La3Pt4Ge2 (C2/m) | r2SCAN | reflectance trough wavelength: 490 nm | reflectance at the dip minimum: 38 %
Sc6Sn2CN (P4/mmm) | r2SCAN | reflectance trough wavelength: 610 nm | reflectance at the dip minimum: 36 %